When tetragonal Tl2MgSnS4 (space group I-42m) is calculated with HSE06, the theoretical E_gap is 1.45 eV.